DFT results

Task: estimate the Tersoff (force field) result for ordered Ge0.75Si0.25 (P3m1) (-3% biaxial strain in the (0001) plane).
Answer: energy difference ΔE with respect to the unstrained lattice 25.01 meV atom⁻¹ and avg. in-plane stress (+ = tension) -6.333 GPa